Calculated properties

- MgSc2B6, thin (10-10)-oriented layer, thickness ≈ 14 Å, indexed as {11-20} in the underlying hexagonal cell, Zr substituted for the outermost Sc: vdW-DF2 electronic DOS in a window of about ±0.2 eV centered on the Fermi energy 0.299 states/eV per atom
- Zr2CoNi [P21/m], (100) surface, 9.8 Å film: HSE06 (remark: doubtful: it includes the strain energy of another functional's geometry) γ_surf 1.61 J m-2
- Ca4Mg3CoS8 [Fmm2]: r2SCAN E_form -1.73 eV per atom
- MgNi2Cu3 [R-3m]: PBEsol lowest optical-branch frequency at the BZ center (negative for an imaginary mode) 100.3 1/cm
- Sc5AlN6 (010) [Cmmm], 6.6 Å thin film: PBEsol conduction band minimum below the vacuum level 2.83 eV
- RuSbAs [P21/c], (010) surface, 12.8 Å film: HSEsol calculated band gap 0.63 eV
- WMoS2Te2, substitutional Se on the S site (next to 1 Mo and 2 W) in a sheet, 1 in every 12 substituted: rev-vdW-DF2 (remark: doubtful) ionisation energy 4.63 eV
- NiCuAl4 [P-3m1], (10-10) surface, 9.8 Å film: HSE03 (remark: doubtful: it includes the strain energy of another functional's geometry) γ_surf 1.17 J m-2
- NaNiO2 (sodium nickelate) [Pmmn], (100) surface, 5.6 Å thin film: HSE12 (remark: doubtful: this k-mesh is coarse for a metal) ionisation energy 5.34 eV
- Ta2WTiC4 [Cmmm]: optPBE-vdW electronic DOS in a window of about ±0.4 eV centered on the Fermi energy 0.341 states/eV per atom
- TaNbSi [Fmmm]: optB88-vdW electronic DOS in a window of about ±0.2 eV centered on the Fermi energy 0.634 states/eV per atom
- Cs2InBiI6 [R-3], (10-10) surface, 5.1 Å film: r2SCAN+D3(BJ) calculated band gap 1.21 eV
- Ni2AuSn2Sb2 [R-3m]: r2SCAN electronic DOS in a window of about ±0.2 eV centered on the Fermi energy 0.472 states/eV per atom
- PdNiSb [F-43m], substitutional Ge on the Sb site, 1 in every 8 substituted: r2SCAN substitution energy 0.52 eV
- Ba5Bi2O2 [C2/m]: HLE17 calculated band gap 1.33 eV
- LaCoAs2 [I4/mmm], neutral missing As atom (4-fold site), calculated in a cell of 32 atoms: HSE06 (remark: doubtful: the run may have ended in a false, metastable or unconverged electronic or spin state) electronic DOS in a window of about ±0.4 eV centered on the Fermi energy 0.228 states/eV per atom, spin polarization near the Fermi level -13.38 %, total magnetic moment per cell 16.45 Bohr magnetons, largest local magnetic moment (spin contribution) 2.076 Bohr magnetons